According to r²SCAN+rVV10, cubic Al(111)/tetragonal BaCu2O2(100) has a shortest distance across of 1.74 Å and an interface dipole of 0.974 eV.

According to r²SCAN+rVV10, Ru(11-20)/1L-MoSSe (Se side down) has a unrelaxed work of separation of 1.70 J/m², a spacing of 2.17 Å, a work function of the contact of 4.44 eV and a change of vacuum level on adding the sheet of 0.881 eV.

At the r²SCAN+rVV10 level, 1L-SnS2/1L-MoSi2N4 shows a binding energy of 16.1 meV/Å², a spacing of 3.34 Å and an interface dipole of 0.0982 eV.

According to r²SCAN with HSE06 band edges, Sc3Si5 on In2AsP(110) (remark: this method failed a lab check: a barrier's change between two contacts on one III–V crystal; this method failed a lab check: a barrier's change between two nitrides or other such compounds on Si or Ge) has an electron barrier of -0.154 eV and a hole barrier of 0.905 eV.

According to r²SCAN with HSE06 band edges, BiRe on amorphous ZrO2 (remark: a learned potential made the glass; doubtful) has a hole barrier of 3.62 eV.

At the dielectric-dependent PBE0 level, a film of amorphous Ta0.8Hf0.2O2.4 on GaN (remark: a learned potential made the glass) shows a computed insulator gap of 5.75 eV.

According to r²SCAN+rVV10 with HSE06 band edges, cubic BaZrO3(110) on top of cubic Cu3VS4(110) has a valence offset (film less substrate) of -1.92 eV and a conduction offset (film less substrate) of 0.753 eV.

At the r²SCAN+rVV10 level, R-3m Ba2NF(0001) on Cmcm Ta3N5(001) shows a work of separation of 1.22 J/m², a shortest distance across of 2.05 Å and an interface dipole of -0.582 eV.

At the r²SCAN level, P solute in Ag at 400 K shows a free energy of segregation to grain boundaries of -0.495 eV, a segregation energy at the deepest site of -0.754 eV and a volume added per dissolved atom of -1.36 Å³.

At the r²SCAN+rVV10 with HSE06 band edges level, rhombohedral RbLaS2(10-14) on top of orthorhombic BeO2H2(011) shows a valence offset (film less substrate) of 2.73 eV and a conduction offset (film less substrate) of -1.44 eV.

According to r²SCAN+rVV10 with HSE06 band edges, tetragonal SrMoO4(112) on top of tetragonal CdAs2(100) has a valence offset (film less substrate) of -3.98 eV and a conduction offset (film less substrate) of 0.290 eV.

At the r²SCAN+rVV10 level, Fm-3m Ir(111) on Fm-3m K2SnCl6(111) shows a shortest distance across of 2.63 Å and an interface dipole of 1.36 eV.

According to r²SCAN+rVV10, hexagonal YSi2(10-10)/cubic Ni3Ge(100) has a work of separation of 4.52 J/m², a shortest distance across of 2.13 Å and a contact potential of -0.582 eV.

According to r²SCAN, CoGa deposited on amorphous ZrO2 (remark: a learned potential made the glass; this method failed a lab check: effective work function on HfO₂) has an effective work function of 3.98 eV.

At the r²SCAN+rVV10 level, orthorhombic W2C(010)/triclinic Ca2V2O7(100) (remark: this method failed a lab check: work of separation) shows a work of separation of 2.76 J/m².

At the r²SCAN+rVV10 level, cubic ScNiSb(110)/cubic Mg2Si(110) shows a work of separation of 2.02 J/m², a shortest distance across of 2.44 Å and an interface dipole of 0.344 eV.

At the r²SCAN+rVV10 with HSE06 band edges level, tetragonal MgF2(110) on top of tetragonal AgAlS2(101) shows a valence offset (film less substrate) of -4.71 eV and a conduction offset (film less substrate) of 1.73 eV.

According to r²SCAN+rVV10, P-3m1 Sb2Te(0001) on P42/nmc ZrO2(101) (remark: this method failed a lab check: work of separation) has a work of separation of 0.356 J/m².

According to r²SCAN+rVV10 with HSE06 band edges, orthorhombic InGaN2(100) [wurtzite (11-20)] on top of cubic Ge(100) has a valence offset (film less substrate) of -1.74 eV and a conduction offset (film less substrate) of -0.820 eV.

At the r²SCAN+rVV10 level, cubic VTc(100)/trigonal BiPO4(10-10) shows a shortest distance across of 1.96 Å.

At the r²SCAN+rVV10 level, tetragonal MoO2(100)/cubic BAs(110) (remark: this method failed a lab check: work of separation) shows a work of separation of 1.35 J/m².

At the r²SCAN+rVV10 with HSE06 band edges level, I4/mcm Mo5Si3(110) on P21/c PrCuS2(001) (remark: this method failed a lab check: a barrier's change between two metals on one substrate; 4f levels left out) shows an electron barrier of 0.940 eV and a hole barrier of 1.12 eV.

At the r²SCAN+rVV10 level, the bixbyite-type Sc2O3(110)/Co(0001) interface shows a spacing of 1.80 Å.

At the HSE06+SOC level, Ge/Si0.78125Ge0.21875 on Ge(110) shows an electron barrier from the first layer into the second of -0.327 eV, a hole barrier from the first layer into the second of 0.448 eV, a computed first layer's gap of 0.716 eV and a computed second layer's gap of 0.837 eV.